formula  case  theory  remark  result
amorphous WO3 with 4.1 OH per nm² (a model of tungsten's native oxide), carrying the product of O-H* + RuCp2 → O-Ru(C5H5)* + CpH  reaction Ru(C5H5)* + H2 → RuH(C5H5)* + H* (with that H on an atom that held the fragment), 1.46 nm² cell, gas at 10 Pa  transition-state theory on optB88-vdW//r2SCAN+rVV10  not checked against measurements; one patch of a glass that a learned potential made; the path was followed in a higher electronic state; the precursor's own reaction is doubtful; the product can fall back, so it assumes a further step that takes 1 s  log10 of the net rate per site in s⁻¹ at 150 °C, ignoring competing reactions -22.4; log10 of the net rate per site in s⁻¹ at 250 °C, ignoring competing reactions -20.1; log10 of the net rate per site in s⁻¹ at 350 °C, ignoring competing reactions -18.6; log10 of the net rate per site in s⁻¹ at 450 °C, ignoring competing reactions -17.5
hydroxylated (0001) surface of hexagonal La$_2$O$_3$ with 10.0 OH groups per nm²  reaction Ru(tmm)(CO)3 → RuC7H6O3* (in which the surface's O-H bond parts; Ru(tmm)(CO)3 = tricarbonyl(trimethylenemethane)ruthenium) at a full inhibitor layer of butanethiol (bound by BuSH + OH* → C4H9S* + H2O; 5.8 per nm²), 1.20 nm² cell, gas at 10 Pa  transition-state theory on ωB97M-V//r2SCAN+rVV10  not checked against measurements; from a constrained structure, not a true saddle; the slab has a lower form; the surface has many forms, and lower ones may exist; with estimated vibrations  k$_B$ T² d ln k/dT for the reaction from the adsorbed state at 250 °C 5.71 eV; base-10 logarithm of the unimolecular rate constant from the adsorbed state in s⁻¹ at 250 °C -42.7; log10 of the reactive uptake coefficient at 250 °C -57.3
monoclinic ZrO$_2$($\bar{1}$11), hydroxylated (4.5 bridging OH per nm²)  reaction MoO2(acac)2 → MoO2(acac)* + acac* (MoO2(acac)2 = bis(acetylacetonato)dioxomolybdenum), 1.33 nm² cell, gas at 10 Pa  transition-state theory on HSE06-D3(BJ)//r2SCAN+rVV10  r2SCAN+rVV10 missed its lab check on sticking probabilities; a lower path may exist; includes a rearrangement of the surface; the saddle may be that of another motion; with estimated vibrations  base-10 logarithm of the unimolecular rate constant from the adsorbed state in s⁻¹ at 250 °C 6.2
clean Ru(0001)  reaction [C2H3O2]* + HfCp2Me2 → Me* + [C2H3O2]Hf(C5H5)2Me* (HfCp2Me2 = bis(cyclopentadienyl)dimethylhafnium) at a full inhibitor layer of acetic acid (bound by AcOH → C2H3O2* + ½ H2; 7.6 per nm²), less one molecule per cell,, 1.57 nm² cell, gas at 10 Pa  transition-state theory on r2SCAN+rVV10  not checked against measurements; an unconfirmed saddle; with estimated vibrations  k$_B$ T² d ln k/dT for the reaction from the adsorbed state at 250 °C 1.75 eV; log10 of the attempt frequency for reaction from the adsorbed state in s⁻¹ at 250 °C 10.6; base-10 logarithm of the unimolecular rate constant from the adsorbed state in s⁻¹ at 250 °C -6.3; log10 of the reactive uptake coefficient at 250 °C -20.4
clean C54-TiSi$_2$(001)  reaction Ru(EtCp)(dmpd) → Ru(EtCp)* + dmpd* (Ru(EtCp)(dmpd) = (2,4-dimethylpentadienyl)(ethylcyclopentadienyl)ruthenium), 1.57 nm² cell, gas at 10 Pa  transition-state theory on rev-vdW-DF2//r2SCAN+rVV10  this method missed its lab check on sticking probabilities; a higher saddle may lie on the way; its electronic state is in doubt; the adsorbed molecule has a nearly broken bond; the saddle may be that of another motion; the slab has a lower form  k$_B$ T² d ln k/dT for the reaction from the adsorbed state at 250 °C 0.70 eV; base-10 logarithm of the unimolecular rate constant from the adsorbed state in s⁻¹ at 250 °C 7.9
bare amorphous HfO$_2$ substrate  reaction [C6H5N]H* + Hf(NMe2)4 → [C6H5N]Hf(NMe2)3* + HNMe2 (Hf(NMe2)4 = tetrakis(dimethylamido)hafnium) at a full inhibitor layer of aniline (bound by aniline → C6H6N* + H*; 1.7 per nm²), less one molecule per cell,, 1.19 nm² cell, gas at 10 Pa  transition-state theory on r2SCAN+rVV10  not checked against measurements; one patch of a glass that a learned potential made; the reference layer relaxed to a lower form; with estimated vibrations  log10 of the attempt frequency for reaction from the adsorbed state in s⁻¹ at 250 °C 13.1; base-10 logarithm of the unimolecular rate constant from the adsorbed state in s⁻¹ at 250 °C 0.6
amorphous MoO$_3$, OH coverage 4.1 nm⁻² (native MoOx model)  reaction [C2H5O]* + MoO2Cl2 → Cl* + [C2H5O]MoO2Cl at a full inhibitor layer of ethanol (bound by EtOH + OH* → C2H5O* + H2O; 3.4 per nm²), 1.46 nm² cell, gas at 10 Pa  transition-state theory on rev-vdW-DF2//r2SCAN+rVV10  not checked against measurements; a structure isn't fully relaxed; from a constrained structure, not a true saddle; one patch of a glass that a learned potential made; with estimated vibrations  log10 of the net rate per site in s⁻¹ at 250 °C, ignoring competing reactions 0.7; log10 of the net rate per site in s⁻¹ at 400 °C, ignoring competing reactions 0.3; log10 of the net rate per site in s⁻¹ at 550 °C, ignoring competing reactions 0.1
clean Cu(111)  reaction [C3H2N2]H* + Ru(EtCp)2 → [C3H2N2]Ru(EtCp)* + EtCpH (Ru(EtCp)2 = bis(ethylcyclopentadienyl)ruthenium) at a full inhibitor layer of imidazole (bound by imidazole → C3H3N2* + ½ H2; 6.1 per nm²), 1.48 nm² cell, gas at 10 Pa  transition-state theory on r2SCAN+rVV10  not checked against measurements; from a constrained structure, not a true saddle; with estimated vibrations  log10 of the attempt frequency for reaction from the adsorbed state in s⁻¹ at 250 °C 13.9; base-10 logarithm of the unimolecular rate constant from the adsorbed state in s⁻¹ at 250 °C -35.9
TiN(111) terminated by a full O overlayer where the next N plane would sit, with one H per three O  reaction O-H* + WCl5 → O-WCl4* + HCl, 0.93 nm² cell  rev-vdW-DF2//r2SCAN+rVV10  not checked against measurements; other bonds change too  reaction energy before product desorption, relative to the separated reactants -0.42 eV; net reaction energy with reactants and products at infinite separation -0.31 eV; by-product desorption energy 0.11 eV
(101) face of α-cristobalite (SiO$_2$) bearing 4.9 NH$_2$ groups per square nanometer  reaction N-H* + Ru(tmm)(CO)3 → N-Ru(CO)3(tmm·H)* (Ru(tmm)(CO)3 = tricarbonyl(trimethylenemethane)ruthenium), 1.63 nm² cell, gas at 10 Pa  transition-state theory on r2SCAN+rVV10  this method missed its lab check on sticking probabilities; a lower path may exist; the slab has a lower form; the surface is metastable, as it has a lower form; with estimated vibrations  k$_B$ T² d ln k/dT for the reaction from the adsorbed state at 250 °C 1.08 eV; log10 of the attempt frequency for reaction from the adsorbed state in s⁻¹ at 250 °C 12.3; base-10 logarithm of the unimolecular rate constant from the adsorbed state in s⁻¹ at 250 °C 1.9; log10(k_−1/s⁻¹) for the reverse step at 250 °C 5.0; log10 of the gross forward rate per site in s⁻¹ at 250 °C, not corrected for the reverse reaction -6.4
amorphous Si3N4 with 4.3 NH2 and 4.3 NH per nm²  bis(N,N'-diisopropylacetamidinato)cobalt adsorbed, 2.33 nm² cell  optB88-vdW//r2SCAN+rVV10  not checked against measurements; one patch of a glass that a learned potential made; the slab has a lower form  molecular E$_{ads}$, negative for exothermic adsorption -1.53 eV
bare W(110)  reaction Mo(cht)(CO)3 → C10H7MoO3* + H* (by C-H scission; Mo(cht)(CO)3 = tricarbonyl(cycloheptatriene)molybdenum) at a full inhibitor layer of butanal (bound by butanal → C4H7O* + ½ H2; 4.0 per nm²), less one molecule per cell,, 1.48 nm² cell, gas at 10 Pa  transition-state theory on rev-vdW-DF2//r2SCAN+rVV10  not checked against measurements; assumes that the H is carried off; no path to this product was searched; the inhibitors move aside, over an unknown barrier; with estimated vibrations  log10 of the net rate per site in s⁻¹ at 150 °C, ignoring competing reactions -19.4; log10 of the net rate per site in s⁻¹ at 250 °C, ignoring competing reactions -13.2; log10 of the net rate per site in s⁻¹ at 350 °C, ignoring competing reactions -8.9
dimerized Si(100) (2×1) with one Si-H bond on every dimer atom vs. a-SiO$_2$ with [OH] = 4.1 nm⁻²  initial uptake of tetraisopropoxohafnium with no inhibitor, precursor at 10 Pa  transition-state theory on rev-vdW-DF2//r2SCAN+rVV10 (no better than guessing on published processes)  this method missed its lab check on sticking probabilities; first steps on ideal surfaces, not a film's selectivity; one patch of a glass that a learned potential made; the slab has a lower form; this approach missed its lab check on selectivity  log10 relative uptake rate (H-terminated Si vs. SiO$_2$, 250 °C) -10.9; log10 relative uptake rate (H-terminated Si vs. SiO$_2$, 350 °C) -10.1
4H-SiC(0001) with 1 ML of H (one atop each surface Si)  reaction Ru(dmbd)(CO)3 → Ru(dmbd)(CO)2* + CO (Ru(dmbd)(CO)3 = tricarbonyl(2,3-dimethylbutadiene)ruthenium), 0.98 nm² cell  optB88-vdW//r2SCAN+rVV10  r2SCAN+rVV10 missed its lab check on barriers; on the hexagonally stacked one of this polytype's two terraces  activation barrier from the adsorbed state 1.62 eV; transition-state energy relative to the separated reactants 1.01 eV
Si(100)-(2×1), with one H on each dimer atom, carrying the product of Si-H* + Ru(dmpd)2 → Si-Ru(dmpd)* + Hdmpd (with further changes of bonds)  reaction RuH(dmpd)* + H2 → RuH2* + Hdmpd, 1.18 nm² cell  r2SCAN+rVV10  not checked against measurements; other bonds change too; the precursor's own reaction is doubtful  reaction energy before product desorption, relative to the separated reactants -0.03 eV; net reaction energy with reactants and products at infinite separation 1.72 eV; by-product desorption energy 1.75 eV
amorphous Al$_2$O$_3$ with 7.2 OH per 100 Å² of surface  reaction ZnEt2 → ZnEt* + Et* (ZnEt2 = diethylzinc), 1.11 nm² cell  r2SCAN+rVV10  not checked against measurements; one patch of a glass that a learned potential made; other bonds change too; the slab has a lower form  reaction energy before product desorption, relative to the separated reactants -0.31 eV